* ordered Hf0.5Zr0.5O2 (#7), pair made of a W dopant on a Hf site and a Si dopant on a Hf site, polar orthorhombic phase, Hf and Zr in alternate (001) planes, charge -1, spin 3/2, about C1 symmetry, nucleus: O with 2 Zr at 2.00 to 2.14 Å and 1 W at 2.06 Å, 2.06 Å from the atom with the most spin: HSE06 principal ¹⁷O hyperfine value (smallest in size) 0.30 MHz, principal ¹⁷O hyperfine value (middle in size) -4.76 MHz, principal ¹⁷O hyperfine value (largest in size) -5.95 MHz, core-polarization part of the isotropic ¹⁷O hyperfine coupling 1.19 MHz